First-principles data

* V2Te3, Bi substituting for Te (site 1 of 3) in a sheet, 16.7% Bi: BEEF-vdW DOS within ~0.4 eV of EF 0.630 states/eV per atom
* orthorhombic SnAl4Ag3Ba2 (C222), In_{Al} (site 3 of 3), sublattice concentration 1/12: HSE06 DOS within ~0.4 eV of EF 0.424 states/eV per atom